Simulation summary

Task: estimate the r²SCAN+rVV10 result for the band of the skeletal bend at Mo bonded to Cl and four O (mixed with the Zn-O stretch of OH bonded to Mo and Zn; the lower in wavenumber of 2 such; one mode per cell) at the reacting site after the step O-H* + MoO2Cl2 → O-MoO2Cl* + HCl on hydroxylated wurtzite ZnO(0001), with 5.6 bridging OH per nm² (1.1 nm² cell) (remark: the slab has an unscreened polarization field; the product may have lower forms).
Answer: portion of the band attributable to the stated motion 51 %

Task: estimate the r²SCAN+rVV10 result for the band of the bend of OH bonded to Al (mixed with the torsion of OH2 bonded to Al; the higher in wavenumber of 2 such; 5 modes per cell) on AlN(0001), with OH on three in four of the top Al atoms and H2O on the rest (1.0 nm² cell) (remark: the slab has an unscreened polarization field; noisy force constants).
Answer: portion of the band attributable to the stated motion 67 %

Q: What does r²SCAN+rVV10 give for the band of the rock of SiH3 bonded to Si (the lower in wavenumber of 2 such; one mode per cell) at the reacting site after the step Si2H6(g) → Si2H5* + H* (at the two atoms of one dimer (bare Si and bare C)) on clean Si(001)-2×1 (2.4 nm² cell) (remark: the product may have lower forms)?
A: The portion of the band attributable to the stated motion is 64 %.

Task: estimate the r²SCAN+rVV10 result for the band of the bend of OH bonded to Hf (mixed with the bend of OH bonded to two Hf; the lower in wavenumber of 2 such; one mode per cell) on amorphous HfO2 surface carrying 6.7 × 10¹⁴ OH/cm² (supercell cross-section 1.2 nm²) (remark: one small patch, and a learned potential made the glass).
Answer: portion of the band attributable to the stated motion 53 %